Calculated properties

SnNbTa(1 0 0) slab [I4mm], 3.5 Å thick film by HISS+SOC -> calculated band gap 0.00 eV